At the r²SCAN+rVV10 level, the etch step (*O)SiF3 + HCl(g) + NH3(g) → *OH + NH3(g) + SiClF3(g) (HCl breaking the last Si-O back bond, with NH3 as the proton's relay; once the site has reacted with 2 HF) on amorphous SiO2 with 4.1 OH per nm² (at the Si that starts bonded to F at 1.56, F at 1.57, F at 1.57 and O at 1.60 Å, whose 1.60 Å bond breaks, 1.45 nm² cell) (remark: one patch of a glass that a learned potential made; one site of one small amorphous model; the surface is metastable, as it has a lower form) shows an interatomic distance between the newly bonded O and H atoms in the product of 0.98 Å.